{"formula": "the gas-phase dissociative electron attachment e⁻ + NiI(NH2) → NiI⁻ + NH2", "xc": "ωB97M-V//ωB97X-D3(BJ)", "remark": "not checked against measurements; a ground state's spin is unsure", "thermodynamic threshold energy at 0 K [eV]": 1.43}
{"formula": "SiCl₃I on the Si-terminated (111) surface of CoSi₂", "xc": "rev-vdW-DF2", "ΔE_ZPE,ads [eV]": 0.02, "Bader charge on the adsorbate (net) [e]": -0.03, "adsorbate-induced work function change, one adsorbate per 1.12 nm² [eV]": -0.08, "highest adsorbate normal-mode frequency (harmonic approximation) [cm⁻¹]": 578}
{"formula": "2H-AlN", "case": "Ta replacing Al (Ta_Al), 1×10^20 uncharged defects per cm³, each with 2 unpaired electrons", "xc": "r2SCAN + T-matrix and Boltzmann transport", "remark": "this method missed its lab check; leaves out scattering by the defect's spin or reorientation", "avg. phonon-defect scattering rate (ΔIFC only, f = 2 THz) [ns⁻¹]": 0.51, "avg. phonon-defect scattering rate (ΔIFC only, f = 3 THz) [ns⁻¹]": 2.9, "avg. phonon-defect scattering rate (ΔIFC only, f = 4 THz) [ns⁻¹]": 11, "avg. phonon-defect scattering rate (ΔIFC only, f = 6 THz) [ns⁻¹]": 130, "avg. phonon-defect scattering rate (ΔIFC only, f = 8 THz) [ns⁻¹]": 95, "avg. phonon-defect scattering rate (ΔIFC only, f = 12 THz) [ns⁻¹]": 59}
{"formula": "low-density amorphous InGaZnO₄ (5.24 g/cm³)", "case": "O atom (bonded to 2 In, 1 Ga and 1 Zn; 3.04 Å from the defect) at interstitial H (charge -1; as a hydroxyl; nearest metals Ga at 2.5 Å, In at 2.6 Å, In at 2.9 Å, Ga at 2.9 Å and In at 3.0 Å)", "xc": "r²SCAN", "remark": "such values missed their lab check; a learned potential made the glass; metals trap two of the electrons, and in HSE06 such forms are almost never as stable as charge +1; includes a lasting rearrangement of the glass", "electric quadrupole coupling constant C_Q of the O-17 nucleus [MHz]": -2.81, "quadrupolar asymmetry parameter η_Q": 0.57}